Calculated properties

According to r2SCAN on HSE06 geometries, Al on Ti's site next to interstitial H in tetragonal SrTiO3 in I4/mcm (charge +1, spin 1/2, about C1 symmetry, nucleus: Sr with 1 H at 2.44 Å and 11 O at 2.54 to 2.87 Å, 2.85 Å from the atom with the most spin) (remark: some of the distortion may be the host's own; the sign means little, as η is near 1) has a nuclear quadrupole coupling constant of ⁸⁷Sr of 13.5 MHz.